Compound & Symmetry & System & Theory & Remark & Result \\
\hline
Mg2Pd4Sn3 & - & (001) film, about 9 Å thick ({0001} on the underlying hexagonal axes) & PBEsol & - & electronic density of states near the Fermi level (within about 0.2 eV) 0.664 states/eV per atom \\
RuIn2 & P4/mmm & - & r2SCAN & - & atomic volume 21.1 Å³ per atom \\
Sn$_2$Pt$_9$Hf & P4/mmm & platinum-site gold (site 3 of 4), 1 out of 36 & BEEF-vdW & doubtful: it includes the strain energy of another functional's geometry & substitution energy 0.65 eV \\
CoIrGe$_4$ & P4/mmm & - & r2SCAN & - & electronic density of states near the Fermi level (within about 0.4 eV) 0.407 states/eV per atom \\